Calculated properties

formula; symmetry; case; method; remark; result
ZrSiO4; I41/amd; Al on Si's site next to interstitial H, in its lowest form at each charge; HSE06; not checked against measurements; "relaxation volume in charge state +1 with the Fermi level at the valence band maximum 6.2 Å^3; relaxation volume in charge state +1 with the Fermi level at the conduction band minimum 10.6 Å^3"
cubic yttrium(III) oxide; -; Pdᵢ, at the global minimum of its migration energy profile; r2SCAN; "a rival form or path lies close; not checked against measurements"; defect relaxation volume for q = 0 16.8 Å^3